Ba4Ta2O9 [P63/m], Sr substituting for Ta, 1 in 4 / r2SCAN / lattice constant a: 6.110 Å / lattice constant c: 17.21 Å / mean distance from the doped site to its 3 nearest neighbours: 2.432 Å / change in volume per atom: 4.631 %
(100)-oriented Ti$_{7}$Rh surface [Immm], 4.6 Å film / r2SCAN / surface energy: 2.13 J/m2
ordered W$_{0.5}$Mo$_{0.5}$Pd$_{2}$ [P4/mmm] / PET-OMat-S (machine-learned potential) (remark: without LO-TO splitting) / top optical phonon: 219 cm-1
Fe$_{3}$Ga [I4/mmm] / r2SCAN (remark: doubtful: it relaxed to a cell whose proportions differ from the given one's by over 8%) / net moment: 1.88 μB/atom